a mean-field microkinetic model on r2SCAN+rVV10//rev-vdW-DF2 (worse than guessing on published processes) predicts that thermal ALD of CoAl on Al/Co-terminated CoAl(110) from Co(iPr-amd)2, then AlCl3, then H2 (doses: 10 Pa for 2 s then 100 Pa for 10 s then 100 Pa for 10 s, with 5 s purges, iPr-amd: N,N'-diisopropylacetamidinate) (remark: this model missed its lab check; the precursor already loosens a ligand as it lands; the model has no sink for the precursor's carbon, so any that stays limits growth; the precursor may be bound too weakly, as this method favours another spin; the slab's lower magnetic state isn't used; no growth of CoAl, with solid AlN favoured; that may be false, as this functional puts deposition too far uphill) has a net GPC (Al, 100 °C) of 0.00 atoms/nm² and a net GPC (Co, 100 °C) of 0.00 atoms/nm².
a mean-field microkinetic model on r2SCAN+rVV10//rev-vdW-DF2 (worse than guessing on published processes) predicts that thermal ALD of TiAl on Al-terminated γ-TiAl(110) from Ti(C6H6)2, then Al(CH3)3, then H2 (doses: 10 Pa for 2 s then 100 Pa for 10 s then 100 Pa for 10 s, with 5 s purges) (remark: this model missed its lab check; the model has no sink for the precursor's carbon, so any that stays limits growth; saturation is unsure, as dense layers rebuild the surface; the slab's lower magnetic state isn't used; no growth of TiAl, with solid TiC favoured; that may be false, as this functional puts deposition too far uphill; not yet steady) has a net GPC (Al, 100 °C) of 0.00 atoms/nm², a net GPC (Ti, 100 °C) of 0.00 atoms/nm², a net GPC (Al, 200 °C) of 0.052 atoms/nm² and a net GPC (Ti, 200 °C) of 0.00 atoms/nm².